Task: estimate the PBEsol result for Sr2CaMgF8 (No. 139).
Answer: direction-averaged hole mass m_h (harmonic mean) 2.284 mₑ

Q: What does PBE+D3(BJ) give for PdTa2N3Br3 (No. 8)?
A: The direction-averaged hole mass m_h (harmonic mean) is 0.687 mₑ.

Q: What does PBEsol give for SrCH2O3Cl (No. 12) (remark: doubtful)?
A: The direction-averaged hole mass m_h (harmonic mean) is 5.091 mₑ.

Q: What does PBEsol give for KRbMn2F6 (Fm-3m) (remark: not the ground state; doubtful)?
A: The direction-averaged hole mass m_h (harmonic mean) is 1.098 mₑ.

Q: What does PBE+D3(BJ) give for a 2D form of Mo2S3Se (No. 10) (1-layer-thick film)?
A: The direction-averaged hole mass m_h (harmonic mean) is 0.614 mₑ.

Task: estimate the PBE result for Tl2ZnICl3 (P21) (remark: doubtful).
Answer: direction-averaged hole mass m_h (harmonic mean) 2.508 mₑ

Task: estimate the PBEsol+D3(BJ) result for MgCd2Hg3S6 (No. 8).
Answer: direction-averaged hole mass m_h (harmonic mean) 0.136 mₑ

Q: What does r2SCAN+D3(BJ) give for a 2D form of In2Ga2SSe3 (No. 8) (1-layer-thick film) (remark: doubtful)?
A: The direction-averaged hole mass m_h (harmonic mean) is 3.667 mₑ.